formula; symmetry; functional; elastic stiffness constant C33 [GPa]; elastic stiffness constant C44 [GPa]; elastic stiffness constant C66 [GPa]; measured
filled skutterudite LaRu₄P₁₂; -; rVV10; 273; 98.6; 98.6; -
bcc vanadium; -; AM05; 293; 23.1; 23.1; C44 44.18 GPa (cubic, single crystal, 150 K)
tetragonal zirconium silicon sulfide; P4/nmm; revPBE; 166; 81.8; 119; -
hawleyite (cadmium sulfide); -; revPBE+D3; 68.2; 22.0; 22.0; -